crystal	space group	case	functional	remark	energy of formation [eV]
rhombohedral ZrTi3CrC5	R3m	neutral C vacancy (site 5 of 5), 40-atom simulation cell, with respect to the elemental phases	SevenNet-l3i5 (machine-learned potential)	-	-0.21
HfTaPd6	P63/mmc	neutral C interstitial, 32-atom cell, from the pure elements	PET-OMat-S (machine-learned potential)	-	1.86
cubic Ti3TaN	Pm-3m	neutral N vacancy, 40-atom simulation cell, with respect to the elemental phases	r2SCAN	-	4.47
monoclinic Mo3Cu4Al4	Cm	neutral Al vacancy (site 1 of 4), 33-atom simulation cell, with respect to the elemental phases	SG4	doubtful: it includes the strain energy of another functional's geometry	2.66
tetragonal Pt9Pd2Au	P4/mmm	neutral Pd-on-Pt antisite defect (site 1 of 4), 24-atom simulation cell, with respect to the elemental phases	LDA	doubtful: it includes the strain energy of another functional's geometry	-0.19
monoclinic ordered Pb3CdSe0.5Te3.5	Pm	neutral Cd vacancy (next to 6 Te), 32-atom simulation cell, with respect to the elemental phases	r2SCAN+SOC	doubtful: it includes the strain energy of another functional's geometry	1.55
Cd5ZnSe5Te	P3	neutral Te-on-Cd antisite (site 2 of 3), 36-atom cell, from the pure elements	optB88-vdW	doubtful: it includes the strain energy of another functional's geometry	2.93
tetragonal Pt2CuAl3	P-4m2	neutral Al-on-Pt antisite defect (next to 6 Al and 2 Cu), 24-atom simulation cell, with respect to the elemental phases	PBEsol	-	2.32
In2Al2PSb3	P-4m2	neutral Sb-on-P antisite, 32-atom cell, from the pure elements	PBEsol+D3	doubtful: it includes the strain energy of another functional's geometry	0.11
trigonal LuPtSn	P31m	neutral Pt-on-Sn antisite defect, 27-atom simulation cell, with respect to the elemental phases	r2SCAN	-	0.15
Ca2PdCuP2	P-6m2	neutral O interstitial, 24-atom cell, from the pure elements	HSE06	doubtful: it includes the strain energy of another functional's geometry	-2.54
trigonal ScZrSnC	P-3m1	neutral Sn vacancy, 32-atom simulation cell, with respect to the elemental phases	SOGGA	doubtful: it includes the strain energy of another functional's geometry	2.61
monoclinic NbW5Mo2	C2/m	neutral Nb-on-W antisite defect (next to 2 Nb and 6 W), 24-atom simulation cell, with respect to the elemental phases	LDA	doubtful: it includes the strain energy of another functional's geometry	-0.26
tetragonal Co2Ni3Cu2	I4mm	neutral Co vacancy (next to 4 Co and 8 Ni), 35-atom simulation cell, with respect to the elemental phases	BEEF-vdW	doubtful: it includes the strain energy of another functional's geometry	1.41
In5P3Sb2	C2	neutral In vacancy (site 2 of 3), 30-atom cell, from the pure elements	HSE06	doubtful: it includes the strain energy of another functional's geometry	3.79
monoclinic Ca4Au5Si3	Cm	neutral Ca vacancy (next to 6 Au, 4 Ca and 6 Si), 36-atom simulation cell, with respect to the elemental phases	PBEsol	-	2.93